Computed values

slab of Si(100)-(2×1) with each dimer atom capped by one H and 1.7 caps per nm² subsequently exchanged for I, recoil ejection of I from the surface, kick along the outward normal to the I atom, which has 1 I-Si bond to the surface and is outermost, 1.18 nm² cell at 0 K, one trajectory after a recoil of 4.348 eV | r2SCAN molecular dynamics | rise in potential energy 20.59 fs into the simulation 0.56 eV | rise in potential energy 42.59 fs into the simulation 1.33 eV | rise in potential energy 71.19 fs into the simulation 2.28 eV | rise in potential energy 104.19 fs into the simulation 3.03 eV | rise in potential energy 150.39 fs into the simulation 3.30 eV